Relaxed structures from a DFT study of O on C's site next to S on C's site in C (Fd-3m)

They can include metastable forms, forms that only their symmetry keeps from distorting, and reference structures, such as a clean host or a free molecule. Many lattices were held, and may come from another functional. Learned potentials proposed many of the starting structures, and made any amorphous part.

A supercell with the defect (214 C, 1 O and 1 S atoms, charge +1, net moment 1 μB), relaxed in HSE06:
216
Lattice="0 0 10.6793 0 -10.6793 0 10.6793 0 0" pbc="T T T"
C 0.444 -10.234 0.445
C 4.006 -10.24 0.445
C 7.567 -10.237 0.446
C 2.228 -8.461 0.447
C 5.805 -8.475 0.446
C 9.353 -8.446 0.445
C 4.086 -6.756 0.394
C 7.571 -6.676 0.445
C 0.476 -6.636 0.443
C 5.791 -4.898 0.447
C 9.346 -4.891 0.443
C 3.966 -3.146 0.443
C 7.564 -3.113 0.445
C 2.221 -1.337 0.443
C 5.777 -1.343 0.445
C 9.334 -1.324 0.446
C 0.43 -3.1 0.462
C 3.117 -9.352 1.337
C 6.685 -9.355 1.336
C 10.231 -9.346 1.335
C 1.326 -7.581 1.342
C 4.929 -7.599 1.339
C 8.461 -7.562 1.335
C 6.683 -5.787 1.337
C 10.245 -5.768 1.336
C 4.911 -3.996 1.342
C 8.455 -4.002 1.336
C 3.098 -2.235 1.336
C 6.677 -2.222 1.335
C 10.213 -2.204 1.334
C 4.892 -0.452 1.335
C 1.332 -0.445 1.336
C 8.451 -0.441 1.335
S 3.101 -5.771 1.397
C 1.186 -3.856 1.517
C 2.224 -10.239 2.227
C 5.788 -10.241 2.226
C 9.341 -10.234 2.226
C 0.434 -8.465 2.228
C 4.009 -8.472 2.233
C 7.572 -8.457 2.226
C 5.802 -6.679 2.233
C 9.351 -6.671 2.224
C 7.569 -4.894 2.227
C 5.795 -3.104 2.228
C 9.336 -3.11 2.23
C 0.44 -1.327 2.23
C 4.001 -1.341 2.224
C 7.564 -1.332 2.226
C 0.427 -4.885 2.26
C 2.215 -3.097 2.26
C 2.165 -6.786 2.355
C 4.116 -4.835 2.355
C 1.334 -9.353 3.12
C 4.9 -9.354 3.12
C 8.455 -9.345 3.117
C 6.684 -7.57 3.12
C 10.23 -7.566 3.119
C 8.456 -5.783 3.117
C 6.683 -4.004 3.12
C 10.209 -4.002 3.146
C 1.332 -2.199 3.146
C 4.896 -2.221 3.119
C 8.45 -2.221 3.117
C 3.114 -0.447 3.117
C 6.676 -0.446 3.117
C 10.231 -0.441 3.117
C 3.119 -7.615 3.171
C 1.309 -5.79 3.162
C 4.945 -5.789 3.171
C 3.12 -3.979 3.162
C 0.441 -10.234 4.008
C 4.007 -10.241 4.008
C 7.565 -10.235 4.006
C 2.225 -8.485 4.036
C 5.789 -8.459 4.008
C 9.343 -8.456 4.007
C 0.428 -6.681 4.03
C 4.014 -6.684 4.031
C 7.571 -6.677 4.008
C 2.225 -4.895 4.028
C 5.815 -4.895 4.036
C 9.33 -4.893 4.021
C 0.437 -3.107 4.019
C 4.011 -3.098 4.03
C 7.565 -3.111 4.008
C 2.223 -1.32 4.021
C 5.787 -1.333 4.007
C 9.341 -1.332 4.006
C 3.116 -9.36 4.908
C 6.677 -9.347 4.897
C 10.232 -9.345 4.896
C 1.331 -7.574 4.908
C 4.903 -7.573 4.906
C 8.455 -7.567 4.896
C 3.118 -5.788 4.908
C 6.69 -5.786 4.908
C 10.221 -5.786 4.906
C 1.33 -4 4.904
C 4.904 -4.001 4.908
C 8.446 -4.002 4.902
C 3.116 -2.212 4.906
C 6.675 -2.223 4.896
C 10.228 -2.218 4.9
C 1.332 -0.437 4.902
C 4.897 -0.445 4.896
C 8.453 -0.444 4.896
C 2.224 -10.235 5.79
C 5.787 -10.236 5.786
C 9.343 -10.234 5.786
C 0.441 -8.46 5.789
C 4.009 -8.463 5.789
C 7.566 -8.456 5.786
C 2.224 -6.681 5.788
C 5.793 -6.678 5.789
C 9.338 -6.677 5.788
C 0.437 -4.893 5.785
C 4.011 -4.894 5.788
C 7.566 -4.894 5.79
C 2.223 -3.107 5.785
C 5.79 -3.111 5.789
C 9.337 -3.11 5.784
C 0.44 -1.327 5.784
C 4.007 -1.328 5.788
C 7.564 -1.333 5.786
C 1.333 -9.348 6.675
C 4.898 -9.348 6.677
C 8.454 -9.345 6.676
C 3.118 -7.572 6.67
C 6.678 -7.568 6.677
C 10.229 -7.569 6.671
C 1.33 -5.786 6.666
C 4.903 -5.787 6.67
C 8.446 -5.784 6.671
C 3.117 -4 6.665
C 6.679 -4.003 6.675
C 10.223 -3.999 6.665
C 1.329 -2.213 6.665
C 4.899 -2.22 6.671
C 8.451 -2.222 6.677
C 3.114 -0.437 6.671
C 6.675 -0.445 6.676
C 10.231 -0.442 6.677
C 0.436 -6.678 7.549
C 4.012 -6.682 7.549
C 2.221 -4.891 7.54
C 9.325 -4.893 7.546
C 0.434 -3.103 7.542
C 4.008 -3.106 7.549
C 2.223 -1.316 7.546
C 0.443 -10.233 7.566
C 4.006 -10.236 7.564
C 7.565 -10.235 7.565
C 2.225 -8.463 7.556
C 5.789 -8.459 7.564
C 9.343 -8.455 7.565
C 7.566 -6.676 7.564
C 5.793 -4.895 7.556
C 7.563 -3.112 7.566
C 5.786 -1.334 7.565
C 9.341 -1.332 7.566
C 3.115 -9.351 8.45
C 1.334 -7.577 8.432
C 4.899 -7.569 8.448
C 3.122 -5.792 8.417
C 6.681 -5.785 8.45
C 10.2 -5.784 8.414
C 1.319 -3.988 8.404
C 4.907 -4.003 8.432
C 3.114 -2.19 8.414
C 6.677 -9.347 8.456
C 10.233 -9.343 8.455
C 8.455 -7.567 8.455
C 8.451 -4.002 8.452
C 6.673 -2.224 8.455
C 10.231 -2.222 8.451
C 1.333 -0.441 8.452
C 4.897 -0.445 8.455
C 8.453 -0.444 8.456
C 2.224 -10.235 9.344
C 5.787 -10.238 9.344
C 9.345 -10.233 9.345
C 0.449 -8.452 9.341
C 4.01 -8.468 9.333
C 7.569 -8.457 9.343
C 2.231 -6.689 9.294
C 5.798 -6.679 9.333
C 9.342 -6.67 9.337
C 0.389 -4.896 9.262
C 4.019 -4.901 9.293
C 7.566 -4.894 9.344
C 2.227 -3.059 9.262
C 5.782 -3.118 9.341
C 9.343 -3.112 9.344
C 0.443 -1.334 9.344
C 4.001 -1.332 9.337
C 7.563 -1.335 9.345
C 1.307 -5.774 10.07
C 3.104 -3.976 10.07
C 4.9 -9.353 10.234
C 1.334 -9.345 10.234
C 8.459 -9.342 10.234
C 3.115 -7.583 10.213
C 6.683 -7.569 10.234
C 10.249 -7.549 10.228
C 4.913 -5.784 10.213
C 8.457 -5.784 10.234
C 6.675 -4.004 10.234
C 10.232 -4.008 10.229
C 1.338 -2.223 10.229
C 4.879 -2.239 10.229
C 8.452 -2.222 10.234
C 3.114 -0.447 10.234
C 6.672 -0.45 10.234
C 10.232 -0.443 10.234
O 2.039 -4.709 10.575
